At the r2SCAN level, RbKO in R-3m shows a theoretical direct gap E_g,dir of 2.258 eV.